1. ordered Hg₀.₂₅Cd₀.₇₅Te (space group P-43m): the study of doping limits (r²SCAN+rVV10, against HSE06's band edges) n-type doping limit below the conduction band minimum -0.17 eV, E_F − E_V at the p-type doping limit -0.16 eV, doping limit (lesser of n-type and p-type) -0.17 eV
2. HgBeSe2 (space group I-42d): the study of doping limits (r²SCAN, against HSE06's band edges) n-type doping limit below the conduction band minimum 0.265 eV, E_F − E_V at the p-type doping limit -0.27 eV
3. Cu₂HgSSe₃Sn (space group Cm): the study of doping limits (r²SCAN, against HSE06's band edges) n-type doping limit below the conduction band minimum -0.19 eV, E_F − E_V at the p-type doping limit 0.13 eV, larger of the doping-limit offsets E_C − E_lim(n) and E_lim(p) − E_V 0.13 eV
4. CuIn₃P₂Te₂ (space group P-4m2): the study of doping limits (r²SCAN+rVV10, against HSE06's band edges) n-type doping limit below the conduction band minimum 0.10 eV, E_F − E_V at the p-type doping limit 0.06 eV